formula & space group & method & result \\
\hline
RaBaCu4As4 & P4/mmm & r2SCAN & density 7.17 g/cm³; energy above competing phases 1 meV/atom; cohesive energy 3.64 eV/atom; states at Fermi level 0.44 per eV per atom \\
Bi2IKLi4 & P4/mmm, #123 & r2SCAN+rVV10 & density 4.47 g/cm³; energy above competing phases 169 meV/atom; cohesive energy 2.42 eV/atom \\
SiTc2U & Fm-3m, #225 & r2SCAN & density 11.81 g/cm³; cohesive energy 5.91 eV/atom; states at Fermi level 0.804 per eV per atom \\
Heusler InMgNi2 & - & r2SCAN & density 7.44 g/cm³; energy above competing phases 13 meV/atom; cohesive energy 3.54 eV/atom; states at Fermi level 0.57 per eV per atom \\
BaPtBi & P63/mmc & r2SCAN+rVV10 & density 9.71 g/cm³; energy above competing phases 22 meV/atom; cohesive energy 4.48 eV/atom; states at Fermi level 0.83 per eV per atom \\
Cu2LiSb2Sc & R3m, #160 & HSE06 & density 6.03 g/cm³ \\
LaRhSi2B & I4mm & r2SCAN & density 6.38 g/cm³; energy above competing phases 320 meV/atom; cohesive energy 5.54 eV/atom; states at Fermi level 0.37 per eV per atom \\
LuAuS2 & R-3m & r2SCAN+rVV10 & density 7.36 g/cm³; energy above competing phases 54 meV/atom; cohesive energy 5.06 eV/atom \\